## W substituting for Mo at the coincidence interface of tetragonal MoSi2(110) with Ti-terminated TiN(111), substituting on the most compressed Mo site, one solute atom per 0.71 nm², matched at 4:9 surface cells, rotated by 0.1°, TiN strained by 0.9% and 0.6%
DFT (r2SCAN) results
remark: not checked against measurements; an idealized interface, with no sites tried inside the TiN
segregation energy E_seg (zero: solute substituting in bulk MoSi₂, negative: bound): 0.00 eV

## carbon substituted on an Si site at the coincidence interface of tetragonal MoSi₂(110) with O-terminated low (α) quartz SiO₂(0001), substituting on the most open Si site, one solute atom per 1.59 nm², matched at 9:7 surface cells, rotated by 19°, SiO₂ strained by 4.4% and 4%
DFT (r2SCAN) results
remark: not checked against measurements; an idealized interface, with no sites tried inside the SiO2; the partner has distorted; the solute relaxes over 1 Å off that site
segregation energy E_seg (zero: solute substituting in bulk MoSi₂, negative: bound): -2.29 eV